Formula, System, Theory, Remark, Result
HfCl4 adsorbed on α-quartz SiO2(10-10) with 7.6 vicinal silanols per nm², "coverage 0.76 per nm², intact", r2SCAN+rVV10, this method missed its lab check, adsorption energy (negative if bound) -1.02 eV
underdense amorphous InGaZnO4 of density 5.53 g/cm³, "O atom (neighbours Zn at 1.89 Å (which has 4 O), In at 2.18 Å (5 O), In at 2.20 Å (5 O), In at 2.24 Å (6 O); 2.63 Å from the defect) at interstitial H (charge -1; as H on metal; nearest metals In at 1.8 Å, In at 2.3 Å, Ga at 3.2 Å, Zn at 3.5 Å and Ga at 3.5 Å)", DFT (r2SCAN), such values missed their lab check; a learned potential made the glass; usually not the lowest form at this charge, ¹⁷O C_Q 1.02 MHz; quadrupolar asymmetry 0.59